First-principles data

monoclinic HfO2 (P2_1/c), substitutional chromium on the hafnium site, charge -2, spin 2, about C1 symmetry, nucleus: O with 3 Hf at 2.06 to 2.15 Å, 2.71 Å from the atom with the most spin; PBEsol on HSE06 geometries; ¹⁷O isotropic hyperfine coupling constant: -5.62 MHz; ¹⁷O dipolar hyperfine coupling T (A∥ = a_iso + 2T): -0.76 MHz; net unpaired spin inside the atomic Voronoi polyhedron: 0.028 electrons
Si2N2O (Cmc21), vacancy of O next to a vacancy of O, charge +1, spin 1/2, about Cs symmetry, nucleus: O with 2 Si at 1.63 to 1.64 Å, 3.61 Å from the atom with the most spin, mean of 2 alike; HSE06 (remark: this charge is never the stable one); ¹⁷O isotropic hyperfine coupling constant: -3.36 MHz; ¹⁷O dipolar hyperfine coupling T (A∥ = a_iso + 2T): -0.36 MHz; ¹⁷O quadrupole coupling constant: -5.60 MHz; EFG asymmetry parameter η: 0.11; net unpaired spin inside the atomic Voronoi polyhedron: 0.002 electrons; site-projected net spin of p character (PAW sphere): 0.001 electrons
indium gallium zinc oxide InGaZnO4 (P2/m), substitutional manganese on the gallium site, Ga and Zn ordered in rows, charge +2, spin 1, about Cs symmetry, nucleus: O with 1 Mn at 1.82 Å and 3 In at 2.27 to 2.34 Å, 1.82 Å from the atom with the most spin; PBEsol on HSE06 geometries; ¹⁷O isotropic hyperfine coupling constant: -0.74 MHz; ¹⁷O dipolar hyperfine coupling T (A∥ = a_iso + 2T): 3.57 MHz; ¹⁷O quadrupole coupling constant: -3.70 MHz; net unpaired spin inside the atomic Voronoi polyhedron: 0.046 electrons
alpha-quartz SiO2 (P3221), interstitial H next to interstitial H, charge -1, spin 1/2, about C2 symmetry, nucleus: O with 2 Si at 1.61 Å, 3.07 Å from the atom with the most spin, mean of 2 alike; PBEsol on HSE06 geometries (remark: this charge is never the stable one); ¹⁷O isotropic hyperfine coupling constant: -1.64 MHz; ¹⁷O dipolar hyperfine coupling T (A∥ = a_iso + 2T): -0.62 MHz; ¹⁷O quadrupole coupling constant: -5.17 MHz; net unpaired spin inside the atomic Voronoi polyhedron: 0.004 electrons
monoclinic ZrO2 (P21/c), C on O's site next to interstitial H, charge 0, spin 1/2, on the O site with 3 Zr at a mean 2.09 Å, about C1 symmetry, nucleus: O with 4 Zr at 2.17 to 2.31 Å, 2.91 Å from the atom with the most spin; PBEsol on HSE06 geometries (remark: this charge is never the stable one); ¹⁷O isotropic hyperfine coupling constant: -8.18 MHz; ¹⁷O dipolar hyperfine coupling T (A∥ = a_iso + 2T): -3.52 MHz; net unpaired spin inside the atomic Voronoi polyhedron: 0.025 electrons
alpha-Al2O3 (R-3c), substitutional carbon on the aluminum site, charge +2, spin 1/2, about C1 symmetry, nucleus: O with 3 Al at 1.77 to 1.86 Å, 2.73 Å from the atom with the most spin; HSE06; ¹⁷O isotropic hyperfine coupling constant: -3.87 MHz; ¹⁷O dipolar hyperfine coupling T (A∥ = a_iso + 2T): -3.84 MHz; ¹⁷O quadrupole coupling constant: 3.91 MHz; EFG asymmetry parameter η: 0.25; net unpaired spin inside the atomic Voronoi polyhedron: 0.020 electrons; PAW-sphere s spin population of the atom: 0.001 electrons
wurtzite ZnO (P6_3mc), complex formed by interstitial hydrogen and the zinc vacancy, charge 0, spin 1/2, about C1 symmetry, nucleus: O with 3 Zn at 1.90 to 1.91 Å, 3.46 Å from the atom with the most spin, mean of 2 alike; HSE06; ¹⁷O isotropic hyperfine coupling constant: -3.08 MHz; ¹⁷O dipolar hyperfine coupling T (A∥ = a_iso + 2T): -3.32 MHz; ¹⁷O quadrupole coupling constant: 2.89 MHz; EFG asymmetry parameter η: 0.10; net unpaired spin inside the atomic Voronoi polyhedron: 0.018 electrons; PAW-sphere s spin population of the atom: 0.001 electrons